Relaxed structures from a DFT study of an extra S atom in amorphous Ti35Al15N50

They can include metastable forms, forms that only their symmetry keeps from distorting, and reference structures, such as a clean host or a free molecule. Many lattices were held, and may come from another functional. Learned potentials proposed many of the starting structures, and made any amorphous part.

A cell of the glass with one added S atom (18 Al, 60 N, 1 S and 42 Ti atoms), relaxed in r2SCAN:
121
Lattice="10.8072 0.0812 0.0306 0.0777 10.971 -0.2084 0.0383 -0.2111 11.323" pbc="T T T"
N 9.229 7.651 -0.072
Al 1.911 2.362 -0.021
Ti 9.964 4.005 0.037
Ti 5.765 5.088 -0.033
Al 3.457 6.929 0
N 1.107 4.09 0.067
N 5.006 0.492 0.174
N 8.013 4.856 0.328
N 0.788 0.99 0.469
Ti 9.541 1.375 0.7
N 5.27 7.083 0.793
N 7.235 2.08 0.94
N 3.208 9.715 0.987
Ti 5.104 2.442 1.052
Al 2.525 4.481 1.23
Ti 9.306 9.394 1.17
N 3.2 2.617 1.339
Al 1.645 10.667 1.4
N 0.403 9.244 1.606
Ti 4.762 10.536 1.599
Ti 9.074 6.508 1.702
N 9.758 2.956 1.894
Ti 7.734 3.834 1.946
N 5.665 4.289 1.959
Ti 6.276 8.294 2.005
N 8.629 0.232 2.119
N 2.864 6.133 2.215
Ti 1.32 7.51 2.216
N 8.268 8.209 2.43
Ti 4.802 5.964 2.544
Al 7.025 1.323 2.649
N 10.781 6.42 2.903
Al 2.504 2.217 3.02
N 1.613 3.829 3.012
Ti 10.531 4.331 2.999
N 6.011 9.95 3.107
N 1.563 0.557 3.334
N 8.422 5.326 3.296
Ti 8.064 10.006 3.476
Ti 9.411 1.725 3.582
Ti 5.317 3.421 3.831
N 5.771 7.226 3.754
Al 2.473 5.14 3.937
Ti 0.513 10.085 3.967
Ti 7.789 7.128 4.106
N 1.483 8.176 4.069
N 4.285 4.974 4.247
N 3.842 2.074 4.445
Ti 5.328 0.54 4.49
N 9.957 3.317 4.64
N 9.58 0.118 4.844
Al 0.344 6.844 4.79
Ti 5.704 8.881 4.861
N 4.038 10.052 4.946
Ti 8.284 4.456 5.021
Ti 2.63 0.524 5.148
N 7.755 8.979 5.077
Al 5.375 5.993 5.396
N 1.408 5.377 5.489
Ti 2.614 8.815 5.541
N 7.244 6.258 5.886
N 1.167 10.237 5.904
Al 0.139 4.021 5.986
Ti 8.089 10.884 6.015
S 6.271 3.709 6.074
N 10.098 7.609 6.197
N 6.038 0.838 6.289
Ti 4.362 2.389 6.449
N 4.112 6.564 6.554
Ti 10.609 1.048 6.678
Ti 7.844 8.045 6.799
N 9.399 4.84 6.859
Ti 4.666 10.645 6.868
Al 2.705 5.425 6.991
N 5.857 8.839 7.045
N 2.984 1.059 7.065
Ti 10.473 9.284 7.214
N 8.78 1.544 7.257
N 0.529 2.748 7.272
N 2.768 8.653 7.438
N 3.443 3.805 7.659
Ti 7.496 5.351 7.681
Ti 6.953 2.004 7.768
Al 4.429 7.84 7.807
N 8.519 9.749 7.754
Ti 10.317 6.378 7.895
Ti 2.167 10.484 7.883
Al 2.178 2.452 8.027
N 0.158 0.122 8.427
Ti 9.588 3.359 8.447
N 1.55 5.914 8.398
N 8.426 6.926 8.419
Ti 6.604 9.964 8.565
N 7.668 3.656 8.683
N 4.37 10.45 8.815
N 10.76 8.203 8.863
Ti 1.955 7.778 8.987
Ti 8.963 0.496 9.095
N 6.925 0.889 9.495
Ti 8.847 8.604 9.493
Al 3.868 3.734 9.556
N 10.15 4.992 9.624
N 2.853 2.082 9.715
N 6.464 5.909 9.686
Ti 4.868 1.19 9.79
N 4.07 7.81 9.759
N 1.853 9.619 9.881
Al 0.453 -0.123 10.248
N 9.543 2.231 10.224
Al 1.193 5.285 10.157
Ti 8.485 5.909 10.213
N 6.893 9.014 10.213
Ti 7.464 2.655 10.447
N 5.44 3.093 10.438
Al 5.833 7.502 10.361
Al 3.661 9.635 10.417
N 9.594 10.246 10.641
N 3.629 4.93 10.943
Ti 0.319 8.272 10.875
N 1.616 6.896 11.134
Ti 7.076 -0.061 11.33

A cell of the glass after its guest was taken out (18 Al, 60 N and 42 Ti atoms), relaxed in r2SCAN:
120
Lattice="10.8072 0.0812 0.0306 0.0777 10.971 -0.2084 0.0383 -0.2111 11.323" pbc="T T T"
Ti 9.943 3.993 0.026
Ti 5.775 5.075 -0.014
Al 3.469 6.944 -0.03
N 9.232 7.652 -0.043
N 4.948 0.473 0.123
N 1.081 4.095 0.106
N 8 4.841 0.32
N 0.787 0.997 0.47
Ti 9.545 1.363 0.72
N 5.266 7.059 0.787
N 7.255 2.027 0.888
Ti 5.081 2.428 1.006
N 3.219 9.693 1.002
Al 2.516 4.482 1.25
Ti 9.304 9.394 1.18
N 3.191 2.622 1.312
Al 1.657 10.659 1.396
N 0.404 9.245 1.638
Ti 4.77 10.532 1.591
Ti 9.078 6.505 1.749
N 9.736 2.943 1.916
Ti 7.746 3.806 1.934
N 5.671 4.266 1.937
Ti 6.267 8.283 2.021
N 8.695 0.233 2.187
Ti 1.322 7.495 2.229
N 2.876 6.088 2.303
N 8.264 8.188 2.458
Al 7.023 1.251 2.567
Ti 4.801 5.947 2.554
N 10.78 6.408 2.927
Al 2.524 2.203 2.999
N 1.604 3.795 3.047
Ti 10.517 4.298 3.038
N 6.041 9.96 3.099
N 1.608 0.544 3.329
N 8.393 5.299 3.336
Ti 8.09 9.972 3.499
Ti 9.349 1.7 3.616
Ti 5.396 3.369 3.731
N 5.734 7.224 3.771
Al 2.51 5.069 3.988
Ti 0.545 10.087 3.961
Ti 7.748 7.106 4.125
N 1.49 8.192 4.094
N 4.341 4.85 4.343
N 3.892 2.051 4.393
Ti 5.373 0.577 4.457
N 9.913 3.294 4.661
Al 0.359 6.843 4.803
N 9.597 0.098 4.867
Ti 5.706 8.9 4.875
N 4.08 10.106 4.963
Ti 2.67 0.542 5.142
Ti 8.191 4.45 5.059
N 7.765 8.948 5.089
Al 5.306 6.049 5.372
N 1.398 5.364 5.501
Ti 2.648 8.827 5.549
N 7.128 6.062 5.92
N 1.213 10.298 5.887
Al 0.112 4.012 5.985
Ti 8.074 10.867 6.015
N 6.077 1.029 6.197
N 10.089 7.581 6.211
Ti 4.398 2.548 6.385
N 4.035 6.684 6.496
Ti 10.614 1.045 6.678
Ti 7.857 8.002 6.803
Ti 4.777 10.779 6.824
N 9.383 4.815 6.89
N 3.111 1.16 7.025
Al 2.683 5.488 6.995
N 5.84 8.863 7.024
N 8.792 1.536 7.245
Ti 10.507 9.272 7.228
N 0.549 2.741 7.256
N 2.625 8.643 7.449
N 3.501 3.889 7.631
N 8.539 9.725 7.738
Ti 6.94 1.974 7.751
Ti 7.431 5.36 7.792
Al 4.363 7.941 7.794
Ti 10.307 6.354 7.902
Ti 2.245 10.523 7.901
Al 2.219 2.505 7.98
N 0.192 0.113 8.424
Ti 9.566 3.362 8.423
N 1.547 5.907 8.432
N 8.433 6.917 8.44
Ti 6.624 9.947 8.518
N 7.612 3.627 8.616
N 4.321 10.453 8.754
N 10.751 8.198 8.886
Ti 1.919 7.782 9.034
Ti 8.973 0.494 9.072
N 6.923 0.878 9.486
Ti 8.848 8.614 9.498
Al 3.88 3.768 9.55
N 10.143 4.981 9.631
Ti 4.85 1.197 9.736
N 2.837 2.132 9.681
N 6.468 5.899 9.664
N 4.077 7.83 9.747
N 1.868 9.633 9.909
Al 0.46 -0.118 10.245
N 9.527 2.216 10.214
Al 1.201 5.285 10.193
N 6.891 9.007 10.204
Ti 8.51 5.93 10.253
Al 5.836 7.491 10.346
Ti 7.453 2.639 10.423
N 5.433 3.095 10.419
Al 3.682 9.662 10.42
N 9.595 10.25 10.65
N 3.599 4.937 10.947
Ti 0.314 8.289 10.91
N 1.621 6.896 11.188
Ti 7.001 -0.09 11.268
Al 1.937 2.168 11.281

A cell of the glass after its guest was taken out (18 Al, 60 N and 42 Ti atoms), relaxed in r2SCAN:
120
Lattice="10.8072 0.0812 0.0306 0.0777 10.971 -0.2084 0.0383 -0.2111 11.323" pbc="T T T"
N 4.917 0.391 0.017
Al 1.986 2.349 -0.01
Ti 9.955 3.947 -0.017
Ti 5.85 5.021 -0.044
Al 3.494 6.931 -0.003
N 1.598 7.101 -0.048
N 9.207 7.597 -0.036
N 1.087 4.027 0.145
N 7.951 4.685 0.266
N 0.827 1.008 0.507
N 5.305 7.011 0.725
Ti 9.391 1.322 0.8
N 7.286 1.866 0.874
Ti 5.266 2.304 0.903
N 3.213 9.655 1.077
Ti 9.248 9.437 1.176
Al 2.512 4.447 1.308
N 3.289 2.641 1.418
Al 1.626 10.622 1.399
Ti 4.792 10.502 1.529
N 0.388 9.185 1.626
N 5.624 4.222 1.823
Ti 9.133 6.543 1.786
N 9.697 2.942 1.912
Ti 7.66 3.613 1.92
Ti 6.274 8.278 1.963
Ti 1.376 7.506 2.191
N 2.933 6.09 2.297
N 9.055 0.193 2.382
Ti 4.847 5.928 2.52
N 8.255 8.198 2.454
N 10.817 6.43 2.916
Al 2.297 2.162 2.95
N 1.579 3.851 3.023
Ti 10.469 4.317 3.004
N 6.018 9.981 3.046
N 1.453 0.52 3.342
N 8.428 5.315 3.3
Ti 4.814 3.269 3.373
Ti 8.002 10.071 3.414
Ti 9.345 1.714 3.649
N 5.702 7.26 3.748
Ti 0.43 10.075 3.927
Al 2.52 5.086 3.994
Ti 7.686 7.097 4.072
N 1.47 8.224 4.086
Ti 5.177 0.566 4.292
N 3.628 2.008 4.35
N 4.351 4.84 4.42
Al 6.967 2.334 4.694
N 10.053 3.36 4.651
Al 0.392 6.844 4.796
Ti 5.674 8.947 4.853
N 4.009 10.119 4.906
N 9.59 0.107 4.978
N 7.753 8.939 5.029
Ti 8.361 4.482 5.082
Ti 2.574 0.528 5.171
Al 5.254 6.153 5.382
N 1.456 5.405 5.52
Ti 2.625 8.806 5.525
N 1.182 10.341 5.83
N 7.097 6.065 5.914
N 6.072 1.143 6.004
Al 0.214 4.028 5.994
Ti 8.095 10.804 5.974
Ti 4.397 2.653 6.229
N 10.134 7.572 6.214
N 3.969 6.931 6.467
Ti 10.643 1.026 6.729
Ti 8.23 7.918 6.689
Ti 4.74 -0.074 6.931
N 9.465 4.824 6.878
N 5.797 9.018 6.896
N 3.124 1.217 6.974
Al 2.721 5.586 7.007
N 8.846 1.513 7.293
N 0.585 2.724 7.25
Ti 10.769 9.184 7.306
N 2.236 8.63 7.44
N 3.55 3.947 7.59
Ti 6.962 1.977 7.666
N 8.626 9.677 7.682
Ti 7.387 5.365 7.789
Al 4.263 8.245 7.802
Ti 2.308 10.557 7.93
Al 2.268 2.542 7.953
Ti 10.353 6.208 8.06
Ti 9.573 3.339 8.398
N 8.461 6.88 8.431
Ti 6.681 9.918 8.398
N 0.24 0.08 8.457
N 1.599 5.872 8.497
N 7.619 3.605 8.585
N 4.277 10.349 8.64
N 10.75 8.128 8.992
Ti 8.992 0.451 9.058
Ti 1.906 7.757 9.107
N 6.941 0.835 9.403
Al 3.936 3.771 9.505
Ti 8.852 8.569 9.471
Ti 4.84 1.161 9.634
N 10.158 4.932 9.645
N 6.455 5.863 9.587
N 2.883 2.123 9.658
N 4.045 7.844 9.739
N 1.872 9.625 9.983
N 6.883 8.951 10.075
N 9.533 2.177 10.184
Ti 8.495 5.877 10.249
Al 0.463 -0.109 10.305
Al 1.464 5.217 10.284
Al 5.82 7.455 10.263
Ti 7.483 2.584 10.359
N 5.454 3.047 10.367
Al 3.683 9.661 10.452
N 9.552 10.255 10.66
N 3.48 4.931 10.862
Ti 0.283 8.243 10.986
Ti 6.995 -0.151 11.164

A cell of the glass after its guest was taken out (18 Al, 60 N and 42 Ti atoms), relaxed in r2SCAN:
120
Lattice="10.8072 0.0812 0.0306 0.0777 10.971 -0.2084 0.0383 -0.2111 11.323" pbc="T T T"
Al 3.504 6.939 -0.079
N 1.18 4.038 0.045
Ti 5.802 5.101 -0.049
N 9.255 7.638 -0.047
N 5.032 0.428 0.081
Al 2.054 2.329 0.065
Ti 10.01 3.986 0.052
N 8.041 4.85 0.32
N 0.817 1.026 0.506
Ti 9.483 1.384 0.687
Ti 5.31 2.434 0.844
N 5.254 7.083 0.773
N 7.288 2.085 0.913
N 3.198 9.829 1.039
Ti 9.276 9.346 1.156
Al 2.391 4.713 1.255
Al 1.557 10.663 1.44
N 3.432 2.13 1.578
Ti 9.034 6.475 1.723
N 0.362 9.217 1.656
Ti 4.402 0.046 1.825
N 5.623 4.278 1.816
N 9.804 2.959 1.885
Ti 7.748 3.829 1.945
N 8.578 0.188 2.093
Ti 6.161 8.307 2.101
Ti 1.292 7.513 2.268
N 2.88 6.178 2.378
N 8.132 8.165 2.401
Ti 4.808 5.938 2.532
Al 7.07 1.406 2.703
N 1.656 3.849 2.897
N 10.74 6.418 2.921
Al 2.291 2.14 3.048
Ti 10.478 4.345 3.033
N 5.885 10.013 2.952
Ti 4.831 3.191 3.319
N 8.369 5.258 3.333
N 1.347 0.545 3.392
Ti 9.537 1.674 3.539
Ti 7.992 10.025 3.46
N 5.708 7.225 3.787
Al 2.54 5.057 3.985
Ti 0.455 10.024 4.028
Ti 7.718 7.084 4.117
N 1.442 8.165 4.126
N 3.683 1.954 4.409
N 4.367 4.758 4.376
Ti 5.355 0.576 4.458
N 9.984 3.228 4.673
Al 0.329 6.792 4.812
N 9.516 0.057 4.86
Ti 5.688 8.924 4.944
N 4.071 10.09 5.011
Ti 8.329 4.429 5.113
N 7.752 8.919 5.051
Ti 2.608 0.471 5.223
Al 5.278 6.04 5.351
N 1.425 5.322 5.481
Ti 2.643 8.771 5.561
N 7.101 5.984 5.905
N 1.156 10.262 5.92
Al 0.163 3.983 5.996
Ti 7.981 10.887 5.96
N 6.028 1.26 6.173
N 10.087 7.571 6.221
Ti 4.372 2.558 6.299
N 4.022 6.705 6.481
Ti 10.595 1.051 6.679
Ti 7.941 8.013 6.785
Ti 4.837 10.838 6.837
N 9.442 4.83 6.856
N 3.1 1.146 7.038
Al 2.704 5.476 6.992
N 5.866 8.844 7.046
Ti 10.533 9.276 7.24
N 8.789 1.526 7.26
N 0.574 2.727 7.293
N 2.61 8.637 7.466
N 3.517 3.88 7.654
N 8.557 9.729 7.726
Ti 6.951 1.97 7.777
Ti 7.412 5.379 7.796
Al 4.366 7.962 7.795
Ti 10.328 6.357 7.897
Ti 2.256 10.513 7.921
Al 2.249 2.484 8.031
N 0.219 0.123 8.447
Ti 9.604 3.364 8.433
N 1.578 5.91 8.42
N 8.457 6.919 8.428
Ti 6.668 9.943 8.515
N 7.65 3.648 8.604
N 4.335 10.444 8.744
N 10.775 8.199 8.891
Ti 9.028 0.475 9.065
Ti 1.927 7.783 9.056
N 6.999 0.865 9.518
Ti 8.865 8.608 9.509
Al 3.91 3.764 9.564
N 10.186 4.978 9.63
N 6.487 5.93 9.642
Ti 4.91 1.173 9.691
N 2.93 2.104 9.737
N 4.109 7.851 9.76
N 1.897 9.643 9.925
N 9.581 2.231 10.202
Al 1.209 5.269 10.152
Ti 8.553 5.919 10.236
Al 0.504 -0.085 10.279
N 5.509 3.122 10.331
N 6.947 9.03 10.29
Ti 7.545 2.674 10.404
Al 5.878 7.52 10.357
Al 3.712 9.689 10.44
N 9.654 10.238 10.649
Ti 0.329 8.3 10.908
N 3.646 4.903 11.013
N 1.651 6.863 11.189
Ti 7.089 -0.059 11.321

A cell of the glass after its guest was taken out (18 Al, 60 N and 42 Ti atoms), relaxed in r2SCAN:
120
Lattice="10.8072 0.0812 0.0306 0.0777 10.971 -0.2084 0.0383 -0.2111 11.323" pbc="T T T"
N 5.088 0.493 0.049
Ti 9.849 4.035 -0.011
N 1.052 4.138 0.004
Al 3.447 6.947 -0.033
Ti 5.756 5.054 0.088
N 7.935 4.809 0.321
N 0.786 0.954 0.429
Ti 9.402 1.371 0.759
N 5.245 7.178 0.831
N 7.356 1.929 0.907
Ti 5.471 2.337 0.948
N 3.171 9.8 0.873
Al 2.402 4.749 1.146
Ti 9.31 9.447 1.153
N 0.439 9.139 1.395
Al 1.583 10.642 1.393
Ti 4.651 10.721 1.489
Ti 8.962 6.438 1.669
Ti 6.464 8.469 1.763
N 9.776 2.975 1.866
N 5.574 4.313 1.932
Ti 7.738 3.717 2.005
Ti 1.275 7.529 2.211
N 9.169 0.205 2.34
N 2.878 6.247 2.272
N 4.306 1.6 2.418
N 8.302 8.229 2.451
N 1.968 3.735 2.692
Ti 4.8 6.242 2.724
N 10.732 6.455 2.944
N 5.985 10.053 2.91
Ti 10.503 4.352 2.968
Al 2.544 2.037 3.112
N 8.48 5.27 3.28
N 1.519 0.478 3.365
Ti 8.034 10.176 3.382
Ti 4.958 3.336 3.507
Ti 9.446 1.763 3.618
Al 2.617 5.045 3.889
N 1.436 8.253 4.026
Ti 0.432 10.105 4.064
Ti 5.155 0.674 4.248
Ti 8.463 7.245 4.254
N 4.412 4.938 4.379
N 4.436 7.51 4.493
N 10.292 3.31 4.572
N 3.543 2.156 4.721
Ti 5.694 8.942 4.691
Al 7.045 2.321 4.757
Al 0.471 6.824 4.807
N 4.082 10.194 4.887
N 9.565 0.172 4.976
N 7.724 9.066 4.993
Ti 8.396 4.521 5.112
Ti 2.926 8.634 5.219
Ti 2.551 0.49 5.293
N 1.627 5.38 5.449
Al 5.293 6.123 5.491
N 7.183 6.194 5.709
N 9.918 7.616 5.927
N 1.132 10.243 5.922
Al 0.37 4.005 5.974
N 6.038 1.107 6.088
Ti 7.928 -0.056 6.178
Ti 4.37 2.47 6.459
Ti 10.569 1.076 6.712
N 9.613 4.821 6.717
Ti 7.797 8.013 6.69
Ti 4.829 10.723 6.738
N 5.856 8.848 6.932
N 3.091 1.001 7.146
Al 2.908 5.357 7.112
Ti 10.442 9.248 7.126
N 4.701 6.098 7.226
N 2.799 8.353 7.158
N 8.792 1.609 7.277
N 0.604 2.704 7.287
Ti 6.946 2.087 7.691
N 3.493 3.698 7.749
N 8.503 9.738 7.683
Ti 2.162 10.332 7.748
Al 4.489 7.839 7.825
Ti 6.719 5.502 7.892
Ti 10.14 6.254 7.888
Al 2.217 2.355 8.085
Ti 9.505 3.401 8.331
N 1.581 5.814 8.343
N 8.259 6.862 8.332
N 0.167 0.081 8.413
N 7.538 3.808 8.529
Ti 6.594 9.94 8.465
N 4.359 10.377 8.723
Ti 1.912 7.703 8.781
N 10.695 8.118 8.76
Ti 8.968 0.537 9.046
N 6.94 0.9 9.405
Ti 8.794 8.605 9.43
N 10.078 5.035 9.546
Ti 4.877 1.143 9.684
Al 3.874 3.715 9.652
N 6.333 5.939 9.736
N 4.012 7.794 9.74
N 2.872 2.093 9.825
N 1.791 9.499 9.752
Al 0.491 10.744 10.026
N 9.534 2.268 10.149
Al 1.088 5.284 10.051
Ti 8.381 5.898 10.162
N 6.868 8.979 10.163
Al 3.569 9.594 10.309
Ti 7.485 2.711 10.37
Al 5.756 7.544 10.377
N 5.461 3.078 10.454
N 9.497 10.261 10.618
Ti 0.291 8.139 10.796
N 3.65 4.907 11.041
Al 1.581 2.201 11.057
N 1.586 6.792 11.11
Ti 7.101 -0.091 11.195
N 9.213 7.399 11.195

A cell of the glass after its guest was taken out (18 Al, 60 N and 42 Ti atoms), relaxed in r2SCAN:
120
Lattice="10.8072 0.0812 0.0306 0.0777 10.971 -0.2084 0.0383 -0.2111 11.323" pbc="T T T"
Ti 9.846 4.018 -0.017
N 1.051 4.142 -0.003
Al 3.465 6.941 -0.014
N 5.069 0.486 0.053
Ti 5.772 5.057 0.072
N 7.942 4.785 0.291
N 0.782 0.958 0.435
Ti 9.383 1.366 0.763
N 5.271 7.163 0.809
N 7.35 1.925 0.919
N 3.165 9.779 0.896
Ti 5.467 2.341 0.952
Al 2.397 4.765 1.138
Ti 9.275 9.479 1.127
N 0.431 9.132 1.371
Al 1.572 10.639 1.393
Ti 4.635 10.724 1.502
Ti 9.13 6.501 1.683
Ti 6.456 8.487 1.733
N 9.773 2.972 1.87
N 5.593 4.314 1.925
Ti 7.748 3.721 1.984
N 2.931 6.26 2.246
Ti 1.349 7.549 2.2
N 9.188 0.191 2.371
N 4.303 1.605 2.423
N 8.322 8.227 2.406
N 1.971 3.747 2.688
Ti 4.885 6.18 2.678
N 0.072 6.287 2.811
N 5.96 10.046 2.916
Ti 10.554 4.311 2.965
Al 2.542 2.048 3.112
N 8.534 5.329 3.305
N 1.52 0.486 3.366
Ti 8.018 10.147 3.385
Ti 4.952 3.337 3.509
Ti 9.43 1.759 3.622
Al 2.625 5.089 3.866
N 1.374 8.277 4.019
Ti 7.909 7.176 4.076
Ti 0.437 10.136 4.078
Ti 5.152 0.678 4.256
N 4.418 4.946 4.366
N 10.315 3.28 4.575
N 4.339 7.542 4.578
N 3.547 2.173 4.721
Ti 5.623 8.928 4.699
Al 7.039 2.331 4.764
Al 0.423 6.824 4.775
N 4.06 10.21 4.898
N 9.55 0.158 4.995
N 7.736 9.014 4.983
Ti 8.409 4.537 5.112
Ti 2.551 0.52 5.303
Ti 2.865 8.675 5.254
N 1.623 5.386 5.428
Al 5.242 6.14 5.497
N 7.139 6.137 5.757
N 1.144 10.259 5.93
Al 0.383 4.002 5.964
Ti 8.007 10.881 5.965
N 6.046 1.119 6.085
N 10.057 7.581 6.106
Ti 4.362 2.486 6.466
Ti 10.577 1.08 6.724
N 9.623 4.815 6.71
Ti 7.827 8.011 6.703
Ti 4.836 10.743 6.747
N 5.865 8.852 6.921
Al 2.889 5.368 7.109
N 3.093 1.017 7.157
N 4.676 6.104 7.238
N 2.798 8.381 7.186
Ti 10.47 9.241 7.169
N 8.792 1.596 7.286
N 0.602 2.709 7.289
Ti 6.949 2.071 7.688
N 8.515 9.724 7.69
N 3.476 3.709 7.753
Ti 10.181 6.316 7.815
Al 4.489 7.851 7.821
Ti 2.181 10.342 7.765
Ti 6.716 5.491 7.868
Al 2.211 2.36 8.096
Ti 9.508 3.428 8.318
N 1.553 5.837 8.325
N 8.277 6.853 8.325
N 0.174 0.095 8.425
N 7.543 3.802 8.521
Ti 6.597 9.93 8.469
N 4.364 10.375 8.722
Ti 1.937 7.712 8.814
N 10.706 8.132 8.813
Ti 8.961 0.525 9.046
N 6.939 0.891 9.411
Ti 8.799 8.591 9.438
N 10.078 5.007 9.536
Ti 4.883 1.14 9.683
Al 3.874 3.714 9.653
N 6.346 5.934 9.718
N 4.014 7.798 9.746
N 2.872 2.092 9.831
N 1.805 9.514 9.769
Al 1.075 5.28 10.033
Al 0.487 10.745 10.035
Ti 8.4 5.878 10.14
N 9.53 2.259 10.153
N 6.871 8.969 10.176
Al 3.585 9.603 10.326
Ti 7.485 2.702 10.36
N 5.463 3.072 10.45
Al 5.761 7.531 10.361
N 9.477 10.281 10.616
Ti 0.305 8.124 10.816
N 3.659 4.904 11.037
Al 1.582 2.203 11.062
N 1.602 6.787 11.094
Ti 7.088 -0.095 11.207
N 9.251 7.379 11.195

A cell of the glass with one added S atom (18 Al, 60 N, 1 S and 42 Ti atoms), relaxed in r2SCAN:
121
Lattice="10.8072 0.0812 0.0306 0.0777 10.971 -0.2084 0.0383 -0.2111 11.323" pbc="T T T"
N 9.196 7.572 -0.11
N 4.994 0.464 0.069
Ti 9.837 4.026 0.07
N 1.024 4.162 0.056
Ti 5.74 5.015 0.122
Al 3.433 6.956 0.068
N 7.881 4.787 0.285
N 0.811 1.026 0.518
Ti 9.331 1.373 0.816
N 5.328 7.08 0.788
N 7.306 1.903 0.956
Ti 5.417 2.328 0.97
N 3.158 9.765 1.047
Al 2.347 4.763 1.183
Ti 9.23 9.476 1.167
N 0.38 9.188 1.525
Al 1.562 10.671 1.464
Ti 4.644 10.71 1.573
Ti 9.087 6.544 1.681
N 9.724 2.97 1.909
N 5.573 4.199 1.906
Ti 7.687 3.697 1.967
Ti 6.247 8.375 2.007
N 2.893 6.262 2.263
Ti 1.325 7.597 2.275
N 9.069 0.198 2.401
N 8.224 8.259 2.394
N 4.282 1.6 2.477
Ti 4.827 5.972 2.553
N 1.901 3.746 2.732
Ti 10.498 4.346 2.94
N 10.812 6.431 2.884
N 5.928 10.091 3.061
Al 2.522 2.069 3.166
N 8.439 5.343 3.235
N 1.498 0.522 3.445
Ti 7.934 10.157 3.408
Ti 4.958 3.278 3.547
Ti 9.391 1.724 3.67
N 5.712 7.327 3.724
Al 2.546 5.074 3.895
Ti 7.742 7.173 4.06
N 1.439 8.24 4.123
Ti 0.498 10.132 4.128
N 4.348 4.961 4.295
Ti 5.064 0.657 4.356
N 10.122 3.403 4.588
N 3.552 2.217 4.774
Al 7.006 2.226 4.828
Al 0.364 6.836 4.777
Ti 5.658 8.984 4.846
Ti 8.326 4.437 4.946
N 9.653 0.197 5.034
N 7.735 9.055 5.018
N 3.988 10.108 5.01
Al 5.315 6.125 5.338
Ti 2.574 0.575 5.409
N 1.457 5.352 5.411
Ti 2.652 8.781 5.616
N 7.179 6.201 5.748
Al 0.219 4.02 5.981
N 1.187 10.25 6.021
Ti 8.124 10.908 6.01
N 6.056 0.964 6.169
N 6.666 3.573 6.216
N 10.088 7.596 6.181
Ti 4.526 2.606 6.439
N 4.011 6.734 6.445
Ti 7.875 8.018 6.736
Ti 10.639 1.049 6.765
N 9.459 4.804 6.81
Ti 4.769 10.749 6.845
Al 2.718 5.493 6.944
N 5.841 8.877 6.99
N 3.127 1.135 7.204
N 8.836 1.603 7.332
N 0.616 2.755 7.275
Ti 10.483 9.296 7.262
Ti 7.582 5.135 7.404
N 2.744 8.671 7.517
Ti 7.01 2.161 7.659
N 3.54 3.911 7.662
N 8.529 9.731 7.741
Al 4.438 7.865 7.835
Ti 10.291 6.408 7.851
Al 2.279 2.546 8.029
Ti 2.208 10.519 7.986
N 1.552 5.922 8.365
N 8.379 6.852 8.358
N 0.173 0.11 8.517
Ti 9.651 3.309 8.474
Ti 6.626 9.96 8.472
N 7.759 3.748 8.77
N 4.301 10.471 8.802
N 10.732 8.179 8.888
Ti 1.946 7.799 9.028
Ti 8.955 0.491 9.087
S 5.873 5.835 9.09
N 6.93 0.893 9.43
Ti 8.799 8.53 9.466
Al 3.932 3.86 9.595
N 10.133 4.997 9.611
Ti 4.882 1.215 9.703
N 2.86 2.237 9.777
N 3.968 7.894 9.869
N 1.787 9.608 9.957
Al 1.112 5.311 10.096
Ti 8.453 5.796 10.09
N 6.89 8.986 10.133
N 9.568 2.223 10.255
Al 0.368 -0.158 10.352
Ti 7.488 2.661 10.391
Al 5.717 7.653 10.438
N 5.445 3.069 10.466
Al 3.595 9.708 10.456
N 9.476 10.271 10.674
Ti 0.269 8.198 10.908
Al 1.592 2.247 11.049
N 3.605 4.915 11.088
Ti 7.036 -0.089 11.23
N 1.581 6.837 11.159
